Calculated properties

Within rev-vdW-DF2, Mo(NH)F6* → MoF6* + NH* on the Mo/N-terminated β-Mo2N(001) surface is found to have a Mo–N distance in the transition state, breaking bond of 2.23 angstrom, a modulus of the imaginary harmonic frequency of the transition structure on a rigid slab of 69 1/cm, a net charge on the adsorbate at the saddle point (Bader partitioning) of -2.17 e and a ZPE(TS) − ZPE(reactant state) of -0.01 eV.
the reaction Mo(N(CH3)2)* + H* → Mo* + HN(CH3)2* on Mo(111) was studied in rev-vdW-DF2, where its Mo–N distance in the transition state, breaking bond equals 3.55 angstrom, its length of the forming N-H bond in the transition state equals 1.44 angstrom, its modulus of the imaginary harmonic frequency of the transition structure on a rigid slab equals 1164 1/cm, its net charge on the adsorbate at the saddle point (Bader partitioning) equals -0.51 e and its ZPE(TS) − ZPE(reactant state) equals -0.05 eV.
Mo adatom formation via Mo(N(CH3)2)* → Mo* + N(CH3)2* on the Si-terminated (110) face of Mo3Si was studied in rev-vdW-DF2, where its Mo–N distance in the transition state, breaking bond equals 3.45 angstrom, its modulus of the imaginary harmonic frequency of the transition structure on a rigid slab equals 115 1/cm, its net charge on the adsorbate at the saddle point (Bader partitioning) equals -0.55 e and its ZPE(TS) − ZPE(reactant state) equals -0.03 eV.
the reaction Mo((CH3)3CN)2(N(CH3)2)2* + H* → Mo((CH3)3CN)2(N(CH3)2)* + HN(CH3)2* on Si-terminated tetragonal MoSi2(112) was studied in rev-vdW-DF2 (remark: the barrier may be far too high, as the path may not begin at the reactant's lowest pose), where its Mo–N distance in the transition state, breaking bond equals 3.65 angstrom, its length of the forming N-H bond in the transition state equals 1.45 angstrom, its modulus of the imaginary harmonic frequency of the transition structure on a rigid slab equals 1053 1/cm, its net charge on the adsorbate at the saddle point (Bader partitioning) equals -0.90 e and its ZPE(TS) − ZPE(reactant state) equals -0.10 eV.